Computed values

## tetragonal Cs2GeI4 (I4/mmm)
r²SCAN+rVV10 shifted to the HSE06 gap results
calculated excess of the optical onset over the energy gap: 0.00 eV
absorption threshold for vertical transitions at α = 10 μm⁻¹: 1.79 eV
absorption coefficient at 589 nm from direct transitions: 14 per μm
ideal solar cell efficiency for a 0.5 μm thick absorber with direct absorption only: 33.5 %

## rhombohedral Li4Sc3SbS8 (R-3m)
r²SCAN shifted to the HSE06 gap results
calculated excess of the optical onset over the energy gap: 0.98 eV
absorption threshold for vertical transitions at α = 10 μm⁻¹: 2.89 eV
absorption coefficient at 589 nm from direct transitions: 0.00 per μm
ideal solar cell efficiency for a 0.5 μm thick absorber with direct absorption only: 6.3 %

## monoclinic strontium vanadium oxide (SrV4O8) (C2/m)
r²SCAN+U shifted to the HSE06 gap results
calculated excess of the optical onset over the energy gap: 0.00 eV
absorption threshold for vertical transitions at α = 10 μm⁻¹: 1.86 eV
absorption coefficient at 589 nm from direct transitions: 12 per μm
ideal solar cell efficiency for a 0.5 μm thick absorber with direct absorption only: 27.9 %

## monoclinic thallium lead oxide (Tl2Pb2O3) (C2/c)
r²SCAN shifted to the HSE06 gap results
calculated excess of the optical onset over the energy gap: 0.49 eV
absorption threshold for vertical transitions at α = 10 μm⁻¹: 2.71 eV
absorption coefficient at 589 nm from direct transitions: 0.00 per μm
ideal solar cell efficiency for a 0.5 μm thick absorber with direct absorption only: 12.5 %